DFT results

- Ni6Rh3V2Ta [C2/m]: PET-OMat-S (machine-learned potential) incompressibility 219 GPa
- CaCu3Si4O12 [Im-3]: MACE-MPA-0 (machine-learned potential) incompressibility 247 GPa
- IrMo2ReTa4 [Pmmm]: r²SCAN incompressibility 269 GPa
- Sn3CuCo [P63mc]: MACE-MPA-0 (machine-learned potential) incompressibility 79 GPa
- Co4Sc3LaGe2Si2 [I4mm]: r²SCAN incompressibility 80 GPa
- Au4Pt2Ca [I4/mmm]: GGA-PBEsol incompressibility 156 GPa
- GaLa3O [P4/mmm]: MACE-MPA-0 (machine-learned potential) (remark: doubtful: it relaxed to a cell whose proportions differ from the given one's by over 8%) incompressibility 59 GPa
- VInMgCl6 [P312]: GGA-PBEsol incompressibility 19 GPa